DFT results

Crystal & Space group & Case & Theory & Electronic density of states near the Fermi level (within about 0.2 eV) [states/eV per atom] & Spin polarisation near the Fermi level [%] & Largest atomic spin magnetic moment [μB] \\
\hline
PtNi₄ & #87 & ε_[110] = -1.5%, uniaxial & N12 & 1.519 & -74.94 & 0.602 \\